crystal; space group; method; result
MnNb₂O₇ (manganese niobium oxide); C2/c; DFT (r2SCAN); average volume per atom 11.0 Å³ per atom
Al₂As₂K₂O₇; Imm2; r2SCAN+rVV10; net magnetic moment μ 0.00 μ_B/atom
MgBe₅P₄ (magnesium beryllium phosphide); P2/m; r2SCAN, harmonic; "lowest Γ-point optical phonon frequency (r2SCAN, negative if imaginary) 86 cm⁻¹; maximum Γ-point phonon frequency ω_max (r²SCAN, no non-analytic term correction) 622 cm⁻¹; lowest wavenumber of the cell-doubling phonons calculated with r2SCAN (negative if imaginary) 58 cm⁻¹; r2SCAN most negative phonon frequency (0 if no imaginary modes) 0 cm⁻¹; maximum phonon frequency (r2SCAN) 629 cm⁻¹; average phonon frequency (r2SCAN) 353 cm⁻¹"
potassium lutetium sulfide; R3̄m; hybrid DFT (HSE06); "theoretical smallest direct gap 4.27 eV; theoretical density 4.63 g/cm3"
Mn₃MoO₆ (manganese molybdenum oxide); R3; r2SCAN+U; average volume per atom 11.4 Å³ per atom
Sb₂Se₆SnTl₂; P3̄; r2SCAN+rVV10; "theoretical density 6.31 g/cm3; energy above the lowest-energy combination of other phases 20 meV/atom; cohesive energy of the solid 3.11 eV atom⁻¹"
diphosphorus tetrabromide; P1̄; hybrid DFT (HSE06); theoretical smallest direct gap 3.05 eV
MnTeO3; Pnma; DFT (r2SCAN); "theoretical density 5.91 g/cm3; energy above the lowest-energy combination of other phases 90 meV/atom; cohesive energy of the solid 4.24 eV atom⁻¹"
Li-Sm-Cd compound Li₂SmCd₆; P6/mmm; a learned potential, on a structure that the potential relaxed and DFT didn't; "equilibrium volume V_0 from ML force field relaxation only (no DFT relaxation) 21.90 Å³ per atom; ΔE_f with both energy and relaxation from an ML potential instead of DFT -0.191 eV atom⁻¹; ML-potential decomposition energy (negative if stable, structure relaxed by the potential and not by DFT) 76 meV/atom"
LiSrP (lithium strontium phosphide); P6₃/mmc; DFT-PBE; "theoretical density 3.12 g/cm3; energy above the lowest-energy combination of other phases -60 meV/atom; cohesive energy of the solid 3.24 eV atom⁻¹"
Fe₂RhP (iron rhodium phosphide); I4̄; DFT (r2SCAN); "theoretical density 8.18 g/cm3; cohesive energy of the solid 4.89 eV atom⁻¹; density of states at the Fermi energy 0.551 per eV per atom"
BHfLaO₅; C2; DFT-PBE; net magnetic moment μ 0.00 μ_B/atom